Computed values

BiScO3 (space group R3c), Fe(Sc) / r²SCAN with HSE06 band edges (remark: further charges may be stable) / charge-state transition level (2+/0) referenced to the VBM: 1.11 eV / charge-state transition level (2+/0) under the CBM: 3.18 eV / charge-state transition level (0/-) referenced to the VBM: 3.05 eV / charge-state transition level (0/-) under the CBM: 1.24 eV / charge-state transition level (-/3-) referenced to the VBM: 3.81 eV / charge-state transition level (-/3-) under the CBM: 0.48 eV
MgZn3S4 (space group Pm), (011) surface, terminated by Zn2S2 over MgZnS2, from the bulk band edges / r²SCAN / electron affinity χ: 3.69 eV